Simulation summary

Calculations on the Zr_Al-Ge_Al complex in aluminum nitride (AlN) (charge -1, spin 1/2, about Cs symmetry, nucleus: N with 3 Al at 1.88 to 1.90 Å and 1 Ge at 1.98 Å, 4.09 Å from the atom with the most spin, mean of 2 alike) with HSE yield an isotropic ¹⁴N hfcc of 10.1 MHz, a ¹⁴N anisotropic hyperfine constant b (A∥ = a + 2b) of 1.10 MHz, a ¹⁴N nuclear quadrupole coupling constant of 1.44 MHz, an EFG asymmetry (V_xx − V_yy)/V_zz of 0.16, a spin density integrated over the atom's Voronoi cell of 0.021 electrons and a site-projected net spin of s character (PAW sphere) of 0.003 electrons.